Simulation summary

| Crystal | Symmetry | Case | Functional | Remark | Result |
|---|---|---|---|---|---|
| ReCoCuPb | F-43m | - | GGA-PBE | doubtful | near-E$_{F}$ spin polarization 18.15 % |
| HfMoS$_{4}$ | P-4m2 | - | GGA-PBEsol | - | near-E$_{F}$ spin polarization 8.99 % |
| C14 HfFe$_{2}$ | - | +1.5% uniaxial strain along [0001] | GGA-PBE | - | near-E$_{F}$ spin polarization -7.13 %; maximum site-projected spin moment 1.833 μ_B; elastic strain energy 2.204 meV atom⁻¹; axial stress under uniaxial loading (tensile positive) 3.399 GPa |
| Y3CeO4 | Amm2 | at 15 GPa | GGA-PBE | - | near-E$_{F}$ spin polarization -46.33 % |
| Sr$_{3}$ZrRuO$_{7}$ | I4mm | - | GGA-PBE | - | near-E$_{F}$ spin polarization -51.06 %; maximum site-projected spin moment 1.510 μ_B |
| Fe$_{2}$Co$_{3}$Ag$_{3}$ | P4mm | - | LAK | doubtful | near-E$_{F}$ spin polarization -67.01 % |
| Hf$_{2}$VN$_{3}$ | I4/mmm | - | r²SCAN | - | near-E$_{F}$ spin polarization 36.03 %; maximum site-projected spin moment 1.997 μ_B |
| Na$_{2}$NiCl$_{4}$ | I4$_{1}$/amd | +4.5% biaxial strain in the (001) plane, other dimensions held | GGA-PBEsol | doubtful | near-E$_{F}$ spin polarization -99.79 % |
| Li$_{3}$Fe$_{3}$PdO$_{8}$ | R-3m | -0.8% biaxial strain in the (0001) plane | GGA-PBEsol | - | near-E$_{F}$ spin polarization -2.02 %; maximum site-projected spin moment 3.734 μ_B; elastic strain energy 1.273 meV atom⁻¹; mean in-plane stress (negative in compression) -2.256 GPa |
| La$_{2}$MoN$_{2}$O$_{2}$ | P-6m2 | at 10 GPa | GGA-PBEsol | doubtful | near-E$_{F}$ spin polarization -15.87 % |
| Fe$_{3}$Pt$_{4}$Ni$_{5}$ | Amm2 | +1.5% biaxial strain in the (010) plane | GGA-PBEsol | - | near-E$_{F}$ spin polarization -49.74 %; maximum site-projected spin moment 3.020 μ_B; elastic strain energy 6.359 meV atom⁻¹; mean in-plane stress (negative in compression) 5.671 GPa |
| L12 Fe$_{3}$Ni | Pm-3m | - | GGA-PBEsol | doubtful | near-E$_{F}$ spin polarization 15.70 %; VRH shear modulus G 98.33 GPa; isotropic Young's modulus in the Voigt–Reuss–Hill (VRH) scheme 249.6 GPa; C$_{11}$ 247.8 GPa; C$_{12}$ 146.3 GPa; Poisson's ratio from the Hill-averaged bulk and shear moduli 0.269 |
| BaSrRu$_{2}$O$_{6}$ | P4/mmm | -4.5% biaxial strain in the (001) plane | GGA-PBE | doubtful | near-E$_{F}$ spin polarization 21.89 %; maximum site-projected spin moment 0.530 μ_B; elastic strain energy 49.82 meV atom⁻¹ |
| CoCd$_{2}$TeO$_{6}$ | Fm-3m | on the lattice of CoPb2TeO6 | GGA-PBE | - | near-E$_{F}$ spin polarization -93.11 %; maximum site-projected spin moment 2.555 μ_B |
| VSTe | - | 2D sheet | GGA-PBEsol | - | near-E$_{F}$ spin polarization -46.65 %; maximum site-projected spin moment 0.607 μ_B |
| Cu$_{2}$CdSnO$_{4}$ | P-3m1 | at 16 GPa | GGA-PBEsol | - | near-E$_{F}$ spin polarization -26.75 %; maximum site-projected spin moment 0.152 μ_B |